DFT results

r²SCAN+rVV10 predicts that the reaction Zn-O + NH3 → Zn-NH2 + H-O of one molecule with one Zn-O bond in InGaZnO4 with an amorphous structure (at one 1.95 Å bond picked for a low transition state and for a low product, with the attacked Zn bonded to 4 O, and the leaving O to 2 Zn, 1 Ga and 1 In at angles of 90°, 104° and 157° to the bond) (remark: this method missed its lab check on reaction energies; a learned potential made the glass; other bonds change too; the search is unsure in glasses with a metal; the attacked bond doesn't fully break) has a free energy change of the reaction at 25 °C with every gaseous species at 1 bar of 0.13 eV, a free energy change of the reaction at 400 °C with every gaseous species at 1 bar of 0.78 eV and a free energy change of the reaction at 900 °C with every gaseous species at 1 bar of 1.60 eV.
r²SCAN+rVV10 gives the reaction Si-O + HCl → Si-Cl + H-O of one molecule with one Si-O bond in Al2SiO5 with an amorphous structure (for cleavage of one typical 1.59 Å bond between the Si under attack (bound to 4 O) and the departing O (bound to 1 Si and 1 Al, bond angle 143°)) (remark: this method missed its lab check on reaction energies; a learned potential made the glass; the search is unsure in glasses with a metal; the molecule splits at another bond first) a free energy change of the reaction at 25 °C with every gaseous species at 1 bar of 1.98 eV, a free energy change of the reaction at 400 °C with every gaseous species at 1 bar of 2.55 eV and a free energy change of the reaction at 900 °C with every gaseous species at 1 bar of 3.29 eV.